PBE0-D3(BJ) on r²SCAN+rVV10 geometries gives the reaction Si-CH3 + HBr → Si-Br + CH4 of one molecule with one Si-CH3 bond in organosilicate glass (SiCOH) with one methyl group to each Si (modelled as Si22C22O33H66) (at one 1.84 Å bond picked as typical, with the attacked Si bonded to O at 1.63, O at 1.63, O at 1.63 and C at 1.84 Å, and the leaving C to 3 H and 1 Si at angles of 111°, 111° and 111° to the bond) (remark: the glass is a bond-switching model) a calculated Γ-point band gap of the cell before the molecule is introduced of 7.65 eV, a calculated band gap Eg of the simulation cell (Γ point, pre-reactive complex) of 7.55 eV, a calculated Eg(Γ) at the transition state of 5.57 eV and a calculated product-state energy gap of the cell at the Gamma point of 7.57 eV.
r²SCAN+rVV10 gives the reaction Na-O + NH3 → Na-NH2 + H-O of one molecule with one Na-O bond in amorphous Na2Si2O5 network (at one 2.27 Å bond picked for a low transition state, with the attacked Na bonded to 4 O, and the leaving O to 1 Si and 3 Na at angles of 88°, 120° and 139° to the bond) (remark: a learned potential made the glass; a higher saddle may lie on the way) a calculated Eg(Γ) at the transition state of 3.14 eV.